Calculated properties

## Nb3Ti7, thin (100)-oriented layer, ca. 13 Å thick, in the ordered crystal's own setting
r²SCAN results
D(E) averaged from about 0.2 eV below to about 0.2 eV above E_F: 1.447 states/eV per atom

## InRuZr, thin (010)-oriented layer, thickness ≈ 12 Å, indexed as {001} in the underlying tetragonal cell, Zn substituted for the outermost In
GGA-PBEsol results
D(E) averaged from about 0.2 eV below to about 0.2 eV above E_F: 0.715 states/eV per atom

## Ir4Mn (I4/m, #87)
HISS results
remark: not the ground state
D(E) averaged from about 0.2 eV below to about 0.2 eV above E_F: 0.547 states/eV per atom
spin polarisation of the electronic states near the Fermi level: 17.67 %
largest atomic spin magnetic moment: 4.235 μB

## Fe2NiSe4 (C2/m, #12)
BEEF-vdW results
D(E) averaged from about 0.2 eV below to about 0.2 eV above E_F: 0.836 states/eV per atom
spin polarisation of the electronic states near the Fermi level: -18.85 %
largest atomic spin magnetic moment: 2.318 μB

## MgNb2Rh3 (P4/mmm), (110) surface, 8.2 Å film
HSE06 results
D(E) averaged from about 0.2 eV below to about 0.2 eV above E_F: 0.550 states/eV per atom

## (100) Al5Ni2Ta surface (I4/mmm, #139), 7.9-Å-thick slab
GGA-PBEsol results
D(E) averaged from about 0.2 eV below to about 0.2 eV above E_F: 0.379 states/eV per atom

## (10-10) Cu4Mn3Ge2 surface (P-62m, #189), 6.0-Å-thick slab
r²SCAN+rVV10 results
D(E) averaged from about 0.2 eV below to about 0.2 eV above E_F: 0.455 states/eV per atom
spin polarisation of the electronic states near the Fermi level: -22.93 %
largest atomic spin magnetic moment: 4.058 μB

## (001) Zn2PdBa surface (Cmcm, #63), 11.3-Å-thick slab
HSE06 results
D(E) averaged from about 0.2 eV below to about 0.2 eV above E_F: 0.405 states/eV per atom

## (100) MoTi4HfN6 surface (C2/m, #12), 4.5-Å-thick slab
GGA-PBEsol results
D(E) averaged from about 0.2 eV below to about 0.2 eV above E_F: 0.567 states/eV per atom

## WNb2S5Se (Cm, #8), two-dimensional crystal, 2-layer
HSE06+D3(BJ) results
D(E) averaged from about 0.2 eV below to about 0.2 eV above E_F: 0.478 states/eV per atom

## BiAgSTe (P4/nmm, #129)
MS1 results
D(E) averaged from about 0.2 eV below to about 0.2 eV above E_F: 0.102 states/eV per atom

## NiMn2Cr (P4/mmm, #123)
optB88-vdW results
remark: doubtful
D(E) averaged from about 0.2 eV below to about 0.2 eV above E_F: 0.884 states/eV per atom
average electron speed at the Fermi level: 2.106 10⁵ m/s
spin polarisation of the electronic states near the Fermi level: -55.81 %
largest atomic spin magnetic moment: 2.387 μB

## Al2Mo4WTa (R-3m, #166)
SOGGA results
D(E) averaged from about 0.2 eV below to about 0.2 eV above E_F: 0.893 states/eV per atom

## SnPd2Y (P6_3/mmc, #194)
GGA-PBEsol results
D(E) averaged from about 0.2 eV below to about 0.2 eV above E_F: 0.488 states/eV per atom
polycrystalline shear modulus in the Voigt-Reuss-Hill approximation: 46.97 GPa
Young's modulus E in the Hill approximation: 124.7 GPa
elastic constant C11: 203.8 GPa
elastic constant C12: 98.93 GPa
elastic constant C13: 78.63 GPa

## (100) Pd6MnMg surface (I4mm, #107), 9.7-Å-thick slab
HSE06 results
D(E) averaged from about 0.2 eV below to about 0.2 eV above E_F: 0.378 states/eV per atom
spin polarisation of the electronic states near the Fermi level: -37.24 %
largest atomic spin magnetic moment: 4.520 μB

## (110) Ir2Si surface (Fm-3m, #225), 11.9-Å-thick slab
r²SCAN results
remark: doubtful
D(E) averaged from about 0.2 eV below to about 0.2 eV above E_F: 0.752 states/eV per atom